formula & system & theory & remark & energy of the molecule beside the bond before it reacts (relative to the free gas and the empty glass) [eV] \\
\hline
C$_{96}$H$_{54}$ model of a-C:H at 36 at% H & reaction C=C + HBr → C(Br)-CH of one molecule with one C=C bond, at one 1.34 Å bond picked as typical, with the attacked C bonded to 1 H and 2 C, and the double bond's other C to 3 C at angles of 113° and 127° to the bond & r²SCAN on r²SCAN+rVV10 geometries & not checked against measurements; the glass is a bond-switching model & 0.26 \\
amorphous hydrogenated silicon carbide (a-SiC:H) containing 42 at.% hydrogen (Si$_{40}$C$_{44}$H$_{60}$ model) & reaction Si-Si + H2S → Si-SH + H-Si of one molecule with one Si-Si bond, at one 2.21 Å bond picked for a low transition state, with the attacked Si bonded to 1 H, 2 C and 1 Si, and the leaving Si to 3 C and 1 Si at angles of 88°, 100° and 115° to the bond & PBE0-D3(BJ) on r²SCAN+rVV10 geometries & not checked against measurements; the glass is a bond-switching model & -0.08 \\
amorphous silicon oxycarbide with 9% C and no H (modelled as Si42C10O64) & reaction Si-O + HBr → Si-Br + H-O of one molecule with one Si-O bond, at one 1.67 Å bond picked as typical, with the attacked Si bonded to 3 O and 1 C, and the leaving O to 2 Si at an angle of 131° to the bond & r²SCAN on r²SCAN+rVV10 geometries & not checked against measurements; the glass is a bond-switching model & -0.25 \\
Si$_2$N$_2$O in non-crystalline form & reaction Si-N + H2S → Si-SH + H-N of one molecule with one Si-N bond, at one 1.73 Å bond picked as typical, with the attacked Si bonded to 1 O and 3 N, and the leaving N to 3 Si at angles of 108° and 111° to the bond & r²SCAN+rVV10 & not checked against measurements; a learned potential made the glass & 0.03 \\
ZnSnO$_3$ in non-crystalline form & reaction Zn-O + H2O → Zn-OH + H-O of one molecule with one Zn-O bond, at one 2.06 Å bond picked as typical, with the attacked Zn bonded to 4 O, and the leaving O to 3 Zn and 1 Sn at angles of 86°, 109° and 118° to the bond & PBE0-D3(BJ) on r²SCAN+rVV10 geometries & not checked against measurements; a learned potential made the glass; other bonds change too; the search is unsure in glasses with a metal & 0.86 \\
amorphous hydrogenated silicon-rich nitride (SiN:H) with 13 atomic percent hydrogen (simulation cell Si$_{52}$N$_{56}$H$_{16}$) & reaction Si-Si + HCl → Si-Cl + H-Si of one molecule with one Si-Si bond, at one 2.41 Å bond picked as typical, with the attacked Si bonded to 1 H, 2 N and 1 Si, and the leaving Si to 3 N and 1 Si at angles of 107°, 110° and 111° to the bond & rev-vdW-DF2 on r²SCAN+rVV10 geometries & not checked against measurements; the glass is a bond-switching model & 1.59 \\
a-SiO$_2$ (1 OH per 6 Si, Si$_{36}$O$_{75}$H$_6$ supercell) & reaction Si-O + CH3OH → Si-OCH3 + H-O of one molecule with one Si-O bond, at one 1.64 Å bond picked as typical, with the attacked Si bonded to 4 O, and the leaving O to 2 Si at an angle of 132° to the bond & r²SCAN+rVV10 & not checked against measurements; the glass is a bond-switching model; includes a lasting rearrangement of the glass & -0.45 \\
SiOCN glass (H atomic fraction 11%, model stoichiometry Si$_{40}$O$_{40}$N$_{18}$C$_{10}$H$_{14}$) & reaction Si-N + H2S → Si-SH + H-N of one molecule with one Si-N bond, at one 1.74 Å bond picked as typical, with the attacked Si bonded to 2 O and 2 N, and the leaving N to 3 Si at angles of 107° and 124° to the bond & r²SCAN+rVV10 & not checked against measurements; the glass is a bond-switching model & -0.60 \\
In$_2$O$_3$ in non-crystalline form & reaction In-O + H2 → In-H + H-O of one molecule with one In-O bond, at one 2.23 Å bond picked as typical, with the attacked In bonded to 6 O, and the leaving O to 4 In at angles of 101°, 103° and 114° to the bond & rev-vdW-DF2 on r²SCAN+rVV10 geometries & not checked against measurements; a learned potential made the glass; other bonds change too; the search is unsure in glasses with a metal & 1.26 \\
GeSe$_2$ in non-crystalline form & reaction Se-Se + CH3OH → Se-OCH3 + H-Se of one molecule with one Se-Se bond, at one 2.35 Å bond picked as typical, with the attacked Se bonded to 1 Se and 1 Ge, and the leaving Se to 1 Se and 1 Ge at an angle of 97° to the bond & PBE0-D3(BJ) on r²SCAN+rVV10 geometries & not checked against measurements; a learned potential made the glass; includes a lasting rearrangement of the glass & -0.45 \\
SiBCN glass (H atomic fraction 8%, model stoichiometry Si$_{28}$B$_{24}$N$_{54}$C$_8$H$_{10}$) & reaction Si-C + CH3OH → Si-OCH3 + H-C of one molecule with one Si-C bond, at one 1.82 Å bond picked for a low transition state, with the attacked Si bonded to 3 N and 1 C, and the leaving C to 1 B and 2 Si at angles of 106° and 133° to the bond & PBE0-D3(BJ) on r²SCAN+rVV10 geometries & not checked against measurements; the glass is a bond-switching model; other bonds change too; this glass's gap and easiest reactions may be those of defects; counted from a lower form of the glass & -0.74 \\